Simulation summary

NPtV3 (space group Pm-3m, No. 221); r2SCAN; volume per atom: 12 Å3/atom